DFT results

Lu2ZrN2 (P-3m1, no. 164) by r²SCAN+rVV10 → mass density 9.92 g cm⁻³, formation energy ΔEcp relative to the most competing phases 82 meV/atom, cohesive energy 6.56 eV per atom, total DOS at the Fermi energy 0.32 per eV per atom
CsBiO2 (R-3, no. 148) by r²SCAN+rVV10 → mass density 6.60 g cm⁻³, formation energy ΔEcp relative to the most competing phases 84 meV/atom, cohesive energy 3.68 eV per atom
NiPtSn (P63/mmc, no. 194) by r2SCAN meta-GGA → mass density 13.59 g cm⁻³, formation energy ΔEcp relative to the most competing phases 155 meV/atom, cohesive energy 4.75 eV per atom, total DOS at the Fermi energy 0.46 per eV per atom
Nb6W5Pd (P4/mmm, no. 123) by r2SCAN meta-GGA → mass density 13.03 g cm⁻³, formation energy ΔEcp relative to the most competing phases 66 meV/atom, cohesive energy 6.92 eV per atom, total DOS at the Fermi energy 0.54 per eV per atom
NiGeTeO6 (P-31c) by r²SCAN+U → mass density 6.19 g cm⁻³, formation energy ΔEcp relative to the most competing phases 18 meV/atom
Ti3C2O2 (R-3m, no. 166) by r2SCAN meta-GGA → mass density 4.37 g cm⁻³, cohesive energy 6.87 eV per atom, total DOS at the Fermi energy 0.105 per eV per atom
MgNbO3 (P-3c1, no. 165) by r2SCAN meta-GGA → mass density 5.08 g cm⁻³, formation energy ΔEcp relative to the most competing phases 44 meV/atom, cohesive energy 6.20 eV per atom
Cs6Pd3C4 (R-3) by r2SCAN meta-GGA → mass density 5.06 g cm⁻³, formation energy ΔEcp relative to the most competing phases 54 meV/atom, cohesive energy 3.60 eV per atom
K3NaSn2Se (Fd-3m, no. 227) by r²SCAN+rVV10 → mass density 2.89 g cm⁻³, formation energy ΔEcp relative to the most competing phases 77 meV/atom, cohesive energy 2.64 eV per atom
CuTcO4 (P63mc, no. 186) by r²SCAN+U+rVV10 → mass density 4.73 g cm⁻³, formation energy ΔEcp relative to the most competing phases 51 meV/atom
YCuTe2 (P-3m1) by r²SCAN+rVV10 → mass density 5.98 g cm⁻³, cohesive energy 4.35 eV per atom
Na3Lu4YAg2O10 (P-3m1, no. 164) by r2SCAN meta-GGA → mass density 7.17 g cm⁻³, formation energy ΔEcp relative to the most competing phases 14 meV/atom, cohesive energy 5.73 eV per atom